LDA gives tetragonal AlMoZn2 [#123] (remark: without LO-TO splitting) a highest optical phonon frequency at Γ of 346 1/cm. PBEsol gives monoclinic F6LaRb3 [#12] (remark: without LO-TO splitting) a highest optical phonon frequency at Γ of 428 1/cm. r2SCAN predicts that tetragonal Co2Cu2In2TiZr [#115] (-0.8% biaxial strain in the (110) plane) (remark: without LO-TO splitting) has a highest optical phonon frequency at Γ of 243 1/cm. SevenNet-l3i5 (machine-learned potential) gives Na2H6GeO6 [R-3] (remark: doubtful: it relaxed to a cell whose proportions differ from the given one's by over 8%; without LO-TO splitting) a highest optical phonon frequency at Γ of 3431 1/cm.